First-principles data

Compound, System, Theory, Remark, Closest approach of Mo and N atoms across the interface [Å], Closest approach of Mo and Ti atoms across the interface [Å], Closest approach of Si and N atoms across the interface [Å], Closest approach of Si and Ti atoms across the interface [Å]
the coincidence interface of tetragonal MoSi2(110) with TiN(001), "matched at 6:12 surface cells, rotated by 1.7°, TiN strained by 2.7% and -3.8%", DFT (r2SCAN), "an idealized interface; the partner is strained, as a thick film wouldn't be", 2.45, 2.78, 2.71, 2.65